First-principles data

| Formula | Symmetry | Case | experiment | Theory | Result |
|---|---|---|---|---|---|
| trigonal Ba2 S6 Ti1 Zr1 | P$\bar{3}$m1, No. 164 | -3.6% biaxial (11$\bar{2}$0) strain at constant perpendicular cell length | - | DFT-PBEsol | mean distance to the nearest neighbour 2.593 Å; shortest distance from S to its first shell of neighbours 2.406 Å; longest distance from S to its first shell of neighbours 2.504 Å |
| H1 O3 P1 Sn1 | - | 2D sheet, +1.5% in-plane uniaxial strain perpendicular to the shortest lattice vector | - | HSE06@PBE | theoretical smallest direct gap 5.334 eV |
| cinnabar-type mercuric selenide | P3$_1$21, No. 152 | (10$\bar{1}$0) in-plane biaxial strain of +4.5% | unstrained HgSe (zincblende, F-43m): density = 8.24 g/cm³ | DFT-PBEsol | lattice constant c 10.13 Å; density 8.713 g/cm³; mean distance to the nearest neighbour 2.536 Å; shortest distance from Hg to its first shell of neighbours 2.529 Å; strain normal to the (10-10) plane -3.921 % |
| monoclinic Ni2 Pd1 Pt1 Si4 | Pm, No. 6 | (001) in-plane biaxial strain of +2.4% | - | PET-MAD-S 1.6 (machine-learned potential) | volume 13.7 Å³/atom |